| compound | space group | system | method | remark | result |
|---|---|---|---|---|---|
| Au-Cu-Sn compound AuCuSn$_{2}$ | - | slab model of the (10$\bar{1}$0) surface, thickness of about 7 Å, with substitution of the outermost Sn by Ga | PBEsol | - | work function 4.30 eV |
| rock salt ZrN | Fm$\bar{3}$m, no. 225 | (0 0 1) slab, film thickness 13.8 Å | PBE | - | mean distance to the nearest neighbour 2.238 Å; distance between the film's outermost nuclei 11.57 Å; shortest distance between two atoms 2.139 Å |
| hexagonal niobium molybdenum sulfide (NbMoS$_{4}$) | P$\bar{6}$m2, no. 187 | Sb$_\text{Mo}$ center, 1 out of 4 | optB88-vdW | doubtful | density of states within about 0.4 eV of the Fermi level 0.491 states/eV per atom |
| Zr$_{2}$CS MAX phase | P6$_{3}$/mmc, no. 194 | C$_\text{S}^{0}$ center, relative to the pure elements, supercell of 32 atoms | PET-OMAD-S (machine-learned potential) | - | formation energy 3.62 eV |